Calculated properties

When randomly placed Ga atoms on Si sites in TiSi2 (titanium disilicide) (Fddd) (11.9 defects per 100 lattice sites, i.e. 18% of the Si sublattice) is calculated with PBEsol, the typical nearest-neighbour Ga–Ga separation is 2.83 angstrom, the typical nearest-neighbor distance from Ga to Ti is 2.59 angstrom, the typical nearest-neighbor distance from Ga to Si is 2.58 angstrom, the typical nearest-neighbour Ti–Ti separation is 3.15 angstrom, the typical nearest-neighbor distance from Ti to Si is 2.53 angstrom and the typical nearest-neighbour Si–Si separation is 2.53 angstrom.